formula & symmetry & system & method & remark & result \\
\hline
gaseous IrFCl3 & - & name: trichlorofluoroiridium & B2GP-PLYP-D3(BJ)//ωB97X-D3(BJ) & not checked against measurements; includes a large, rough spin-orbit shift & ionization energy without geometry relaxation 10.95 eV \\
SiHF$_{2}$(ads) → SiHF(ads) + F(ads) on the Ru(0001) surface & - & - & RPBE//rev-vdW-DF2 & not checked against measurements; a bond is so stretched that an adsorbate may be little more than its pieces & surface reaction energy ΔE, each adsorbate in its own cell 0.98 eV \\
o-HfO$_{2}$ & Pca2$_{1}$ & barium-for-hafnium substitution & r2SCAN with HSE06 band edges + a polaron self-interaction correction & a charge may not be stable; such peaks were too low in GaN & PL peak position for radiative electron capture by the -1 charge state 3.16 eV \\
gaseous W(CO)(N2) & - & name: carbonyl(dinitrogen)tungsten & r2SCAN-D4//ωB97X-D3(BJ) & not checked against measurements & anion vertical electron detachment energy (VEDE) 1.55 eV \\
neutral aqueous hydrolysis of SiH(GeH$_{3}$)$_{2}$–GeH$_{3}$ (a cluster mimicking SiGe) at the Si–Ge bond & - & associative reaction in pure water with 3 more waters included explicitly & PBE0-D3(BJ)/SMD//B3LYP-D4 & this method missed its lab check; the change with temperature is unreliable; ωB97M-V's barriers for Ge and SiGe are far above those from measured etch rates & log10 of the Eyring rate constant per bond (s⁻¹) in pure water at 80 °C -6.2; log10 of the Eyring rate constant per bond (s⁻¹) in pure water at 160 °C -4.1 \\
gas-phase dissociation SiMe2(tBu) → SiMe2 + tBu & - & - & PBE0-D3(BJ)//ωB97X-D3(BJ) & not checked against measurements & BDE at 0 K 2.33 eV \\
clean Co(0001) surface & - & surface Co atom (bonded to 9 Co, and to O of the adsorbate; 0.1 Å above the adsorbate-free surface's top heavy atom; one of 4 alike) beside intact adsorbed MoO2Cl2, adsorbed at an areal density of 1.19/nm² & r2SCAN ΔSCF on r2SCAN+rVV10 geometries & its lab check passed, but had no case like this; partly dissociated, with a bond stretched by over 18%; at best metastable, as a reacted form is lower; about the mean of a spin-split line & Co 2p3/2 binding energy shift relative to the substrate peak -0.09 eV; initial-state Co 2p3/2 chemical shift referenced to the substrate signal -0.11 eV; screening component of the substrate-referenced cobalt 2p3/2 binding-energy shift 0.02 eV \\
N dangling bond (backed by three Ga) with O in place of the N near the interface of Al2O3 on GaN(0001) & - & 1.3 Å deep in GaN, interface 2, N-face (000$\bar{1}$) GaN/Al$_{2}$O$_{3}$ & HSE06 & one site in one model; shallow levels aren't counted & charge state stable throughout the band gap of GaN 0.00 e \\